Simulation summary

| Crystal | Symmetry | Method | Remark | Formation energy [eV/atom] |
|---|---|---|---|---|
| Nb-Mn-Fe compound NbMnFe4 | P6_3mc | SevenNet-0 (machine-learned potential) | - | -0.10 |
| TaP | Fm-3m | r²SCAN | - | -0.46 |
| Ti4MoC2N3 | R3m | PET-MAD-S 1.6 (machine-learned potential) | - | -1.36 |
| indium chromium manganese oxide (InCr2Mn3O9) | P6_3cm | PBE+U | - | -2.05 |
| LiGaSSe | P-3m1 | PET-MAD-S 1.6 (machine-learned potential) | doubtful: it includes the strain energy of another functional's geometry | -0.29 |
| cesium strontium aluminum germanide (CsSrAl7Ge) | P4mm | GGA-PBE | - | -0.07 |
| tin titanium molybdenum telluride (SnTiMoTe6) | Cm | PET-OMat-S (machine-learned potential) | - | -0.31 |
| TiWRu2 | P4/mmm | GGA-PBE | - | -0.26 |